Calculated properties

| formula | space group | system | method | remark | result |
|---|---|---|---|---|---|
| MgAs₂ | - | (001)-oriented slab, around 8 angstroms thick, outermost arsenic swapped out for phosphorus | DFT-HSE06 | - | ionization potential 4.92 eV |
| pyrochlore Ca₂Nb₂O₇ | - | substitutional Mo on the Nb site, 1 out of 8 | DFT-HSE06 | doubtful: it includes the strain energy of another functional's geometry | substitution energy 3.45 eV |
| ZrTiGe | Ima2 | - | MACE-MPA-0 (machine-learned potential) | - | bulk modulus K 112 GPa |
| Sc₂PdCu₂ | P4/mbm | - | BEEF-vdW | - | theoretical energy gap 0.00 eV |
| Ag₃AuS₂ | Ibam | (010) surface, 6.3-Å-thick slab | MS1 | doubtful: it includes the strain energy of another functional's geometry | surface energy σ 0.14 J/m^2 |
| Li₂ReO₃ | R3̄c | - | HSE12 | - | largest single-site spin moment (m_max) 1.863 μ_B |
| SnGeSi₁₀ | P3m1 | substitutional C on the Si site (site 9 of 10), 1 out of 40 | r2SCAN+SOC | - | theoretical ε(lowest unoccupied) − ε(highest occupied) 0.000 eV |
| ZrRu₂Si₂ | I4/mmm | neutral Si vacancy, 25-atom supercell, referenced to the pure elements | r2SCAN+D3(BJ)-ATM | doubtful: it includes the strain energy of another functional's geometry | formation energy E_f 3.86 eV |